| compound | theory | remark | result |
|---|---|---|---|
| MnIr(101) (P4/mmm) on a MgSe(100) (Fm3̄m) substrate | r2SCAN+rVV10 | this method failed a lab check: work of separation | work of separation 1.40 J m⁻² |
| Sr₃Ti₂O₇(001) (I4/mmm) on a MoSe₂(0001) (P6₃/mmc) substrate | r2SCAN+rVV10 | - | work of separation 0.429 J m⁻²; minimum atom–atom distance between film and substrate 3.25 Å; interface dipole potential -0.532 eV |
| HfSiO₄(100) (I4₁/amd) on a Gd₃BiO₃(001) (C2/m) substrate | r2SCAN+rVV10 | - | work of separation 0.745 J m⁻²; minimum atom–atom distance between film and substrate 2.36 Å; interface dipole potential 0.983 eV |
| TiS₃(001) (P2₁/m) on an Al₂O₃(011̄2) (R3̄c) substrate, fit 2 | r2SCAN+rVV10 | - | work of separation 0.404 J m⁻²; minimum atom–atom distance between film and substrate 2.86 Å; interface dipole potential -0.549 eV |